Calculated properties

When a 3-atom Sb cluster on θ-TaN(0001), with a full layer of NH in the places of the next N (lowest flat-lying form) is calculated with DFT-PBEsol (remark: an idealized termination), the shortest Sb-Sb distance in the cluster is 2.75 angstrom, the distance to the nearest surface H atom is 2.78 angstrom, the net Bader charge of the cluster is -0.15 e, the net Hirshfeld spin moment of the cluster is 0.9 μ_B and the cluster adhesion energy referenced to the unrelaxed gas-phase cluster in its supported shape (positive means bound) is 0.66 eV.
When a 2-atom Sb cluster on α-cristobalite SiO2(101) with 2.4 OSiMe3 and 2.4 OH per nm² (lowest flat-lying form) is calculated with r2SCAN+rVV10, the shortest Sb-Sb distance in the cluster is 2.48 angstrom, the distance to the nearest surface H atom is 3.35 angstrom, the net Bader charge of the cluster is 0.05 e, the net Hirshfeld spin moment of the cluster is 0.0 μ_B and the cluster adhesion energy referenced to the unrelaxed gas-phase cluster in its supported shape (positive means bound) is 0.26 eV.